Simulation summary

| Compound | Space group | Case | Theory | Remark | σ_p (direct multiphonon, 300 K, q = +1) [cm²] | σ_p (direct multiphonon, 150 K, q = +1) [cm²] | σ_p (direct multiphonon, 450 K, q = +1) [cm²] | Nonradiative hole capture coefficient at room temperature, direct multiphonon emission, for a centre initially in charge state +1 [cm³/s] | Local Arrhenius activation energy of the cross-section for capturing a hole at charge +1, near 300 K [eV] |
|---|---|---|---|---|---|---|---|---|---|
| wurtzite gallium(III) nitride | P6_3mc | complex formed by a scandium-for-gallium substitution and a native nitrogen interstitial (Sc_Ga–N_i), μ_tot(q = +2) = 1 μB, μ_tot(q = +1) = 2 μB | HSE06 + one-dimensional multiphonon theory | the carrier changes its orbital on the way; from an extrapolated curve; such values missed their lab check badly, and real capture can be far faster | 7.6e-18 | 4.7e-19 | 3.8e-17 | 7.7e-11 | 0.11 |